First-principles data

free-standing (210) slab of antipolar orthorhombic (Pbca) ZrO2 with 12 cation layers, clean slab, indexed to a 10.1 × 5.3 × 5.1 Å bulk cell by r2SCAN+rVV10 (remark: not checked against measurements) => average bond length of 2-fold coordinated surface O 2.00 angstrom, ⟨q_Bader⟩ of surface O_2c -1.25 e, average bond length of 3-fold coordinated surface O 2.12 angstrom, ⟨q_Bader⟩ of surface O_3c -1.32 e
freestanding (110)-oriented tetragonal HfO2 (P42/nmc) thin film with a thickness of 2 cation layers, hkl for a 3.6 × 3.6 × 5.2 Å cell, adsorbate-free, in-plane cell optimized, areas quoted as cleaved by r2SCAN+rVV10 (remark: not checked against measurements; the film left that phase as it relaxed, and what it became depends on the search) => average bond length of 2-fold coordinated surface O 1.95 angstrom, ⟨q_Bader⟩ of surface O_2c -1.22 e, average bond length of 4-fold coordinated surface O 2.21 angstrom, ⟨q_Bader⟩ of surface O_4c -1.37 e